Calculated properties

Formula  Symmetry  Method  Formation energy [eV per atom]
Zr2BiS  R3m, no. 160  DFT (r2SCAN)  -1.06
KAg3Se2  C2/m, no. 12  DFT (r2SCAN)  -0.51
Hg2Tl7  P-3m1, no. 164  DFT (r2SCAN)  -0.01
TaPt9Al2  P4/mmm, no. 123  DFT (r2SCAN)  -0.76
TiMn2As4  C2/m, no. 12  DFT (r2SCAN)  -0.47
Rb4K3AgF8  R-3m, no. 166  DFT (r2SCAN)  -2.66
Y4W2Si3C3  C2/c, no. 15  DFT (r2SCAN)  -0.54
VCr2B4  Immm, no. 71  DFT (r2SCAN)  -0.58
Fe4ZnC  C2/c, no. 15  DFT (r2SCAN)  0.11
NbZnAl2  I-4m2, no. 119  DFT (r2SCAN)  -0.31
MnAuPaO6  P42nm, no. 102  r2SCAN+U  -2.02
Ce2Np2N7  Fd-3m  DFT (r2SCAN)  -1.40
CsLiAuSb  R3m, no. 160  r2SCAN+rVV10  -0.57
La5Ir2Ag  I4/mcm, no. 140  DFT (r2SCAN)  -0.57
C15H16O2S2  P-1, no. 2  r2SCAN+rVV10  -0.13
C14H12N2O2  P21/c, no. 14  r2SCAN+rVV10  -0.10
perovskite CoInO3  Pnma, no. 62  r2SCAN+U  -1.49
Sr2Zn3InSn4  P-4m2, no. 115  DFT (r2SCAN)  -0.37
ScHfIrZn  F-43m, no. 216  DFT (r2SCAN)  -0.71
SrBi2Cu2O4Te2  I4/mmm, no. 139  r2SCAN+rVV10  -1.20
BaMnPtO6  P312, no. 149  DFT (r2SCAN)  -1.60
CsUOBr4  C2/m, no. 12  r2SCAN+rVV10  -2.10
ScAg2Au  I-4m2  DFT (r2SCAN)  -0.39
CaRhZnGe2  I-4m2  DFT (r2SCAN)  -0.56
SrMg2Au4Zn  R-3m, no. 166  DFT (r2SCAN)  -0.56
Cs2PO3F  Pnma, no. 62  DFT (r2SCAN)  -2.61
AlPu3S6  Cmc21, no. 36  DFT (r2SCAN)  -1.95
ThRhSi3  I4mm, no. 107  DFT (r2SCAN)  -0.83
Sr2CuTaO6  C2/m, no. 12  DFT (r2SCAN)  -2.60
Zr3RhIr2Zn3  P-62m, no. 189  DFT (r2SCAN)  -0.72
Cs3Mo2O7Br  P63/mmc  DFT (r2SCAN)  -2.23
PtC10N2H10Cl4  C2/m, no. 12  r2SCAN+rVV10  -0.23